We ran r2SCAN+rVV10 shifted to the HSE06 gap on C$_5$H$_9$LiO$_2$ in P2$_1$/c and found that its onset of direct absorption at 1 per μm is 7.18 eV, its calculated onset above band gap is 0.10 eV, its onset of direct absorption at 10 per μm is 7.34 eV, its direct absorption at 589 nm is 0.00 per μm and its efficiency of an ideal solar cell 0.5 μm thick by direct absorption is 0.0 %. We ran r2SCAN+rVV10 shifted to the HSE06 gap on SiAsCl in R3m and found that its onset of direct absorption at 1 per μm is 3.28 eV, its calculated onset above band gap is 0.61 eV, its onset of direct absorption at 10 per μm is 3.72 eV, its direct absorption at 589 nm is 0.00 per μm and its efficiency of an ideal solar cell 0.5 μm thick by direct absorption is 1.8 %. We ran r2SCAN shifted to the HSE06 gap on Na4CdTeO6 in C2 and found that its onset of direct absorption at 1 per μm is 4.45 eV, its calculated onset above band gap is 0.82 eV, its onset of direct absorption at 10 per μm is 4.92 eV, its direct absorption at 589 nm is 0.00 per μm and its efficiency of an ideal solar cell 0.5 μm thick by direct absorption is 0.1 %. When Sr$_3$Lu$_2$O$_6$ in I4/mmm is calculated with r2SCAN shifted to the HSE06 gap, the onset of direct absorption at 1 per μm is 5.10 eV, the calculated onset above band gap is 0.86 eV, the onset of direct absorption at 10 per μm is 5.58 eV, the direct absorption at 589 nm is 0.00 per μm and the efficiency of an ideal solar cell 0.5 μm thick by direct absorption is 0.0 %. When nickel metavanadate in C2/c is calculated with r2SCAN+U shifted to the HSE06 gap, the onset of direct absorption at 1 per μm is 3.94 eV, the calculated onset above band gap is 0.02 eV, the onset of direct absorption at 10 per μm is 4.08 eV, the direct absorption at 589 nm is 0.00 per μm and the efficiency of an ideal solar cell 0.5 μm thick by direct absorption is 0.1 %. When Na3Er(PO4)2 in C2/m is calculated with r2SCAN shifted to the HSE06 gap (remark: 4f levels left out), the onset of direct absorption at 1 per μm is 7.45 eV, the calculated onset above band gap is 0.78 eV, the onset of direct absorption at 10 per μm is 8.27 eV, the direct absorption at 589 nm is 0.00 per μm and the efficiency of an ideal solar cell 0.5 μm thick by direct absorption is 0.0 %. When ordered SrZr$_{0.25}$Ti$_{0.75}$O$_3$ in Pmmm is calculated with r2SCAN shifted to the HSE06 gap, the onset of direct absorption at 1 per μm is 3.96 eV, the calculated onset above band gap is 0.41 eV, the onset of direct absorption at 10 per μm is 4.27 eV, the direct absorption at 589 nm is 0.00 per μm and the efficiency of an ideal solar cell 0.5 μm thick by direct absorption is 0.0 %. When strontium metasilicate in Pna2$_1$ is calculated with r2SCAN shifted to the HSE06 gap, the onset of direct absorption at 1 per μm is 6.88 eV, the calculated onset above band gap is 0.82 eV, the onset of direct absorption at 10 per μm is 7.70 eV, the direct absorption at 589 nm is 0.00 per μm and the efficiency of an ideal solar cell 0.5 μm thick by direct absorption is 0.0 %. When ordered Mg$_{0.25}$Zn$_{0.75}$S in Pm is calculated with r2SCAN shifted to the HSE06 gap, the onset of direct absorption at 1 per μm is 3.62 eV, the calculated onset above band gap is 0.04 eV, the onset of direct absorption at 10 per μm is 4.75 eV, the direct absorption at 589 nm is 0.00 per μm and the efficiency of an ideal solar cell 0.5 μm thick by direct absorption is 0.8 %. When ordered Mg$_{0.5}$Zn$_{0.5}$MnO$_3$ in R3 is calculated with r2SCAN+U shifted to the HSE06 gap, the onset of direct absorption at 1 per μm is 3.62 eV, the calculated onset above band gap is 0.05 eV, the onset of direct absorption at 10 per μm is 3.79 eV, the direct absorption at 589 nm is 0.00 per μm and the efficiency of an ideal solar cell 0.5 μm thick by direct absorption is 0.8 %. When PrHI$_2$ in R3m is calculated with r2SCAN+rVV10 shifted to the HSE06 gap (remark: 4f levels left out), the onset of direct absorption at 1 per μm is 3.92 eV, the calculated onset above band gap is 0.26 eV, the onset of direct absorption at 10 per μm is 4.01 eV, the direct absorption at 589 nm is 0.00 per μm and the efficiency of an ideal solar cell 0.5 μm thick by direct absorption is 0.1 %. We ran r2SCAN+rVV10 shifted to the HSE06 gap on C$_9$H$_{14}$N$_2$O$_6$ in P2$_1$ and found that its onset of direct absorption at 1 per μm is 5.75 eV, its calculated onset above band gap is 0.00 eV, its onset of direct absorption at 10 per μm is 5.97 eV, its direct absorption at 589 nm is 0.00 per μm and its efficiency of an ideal solar cell 0.5 μm thick by direct absorption is 0.0 %.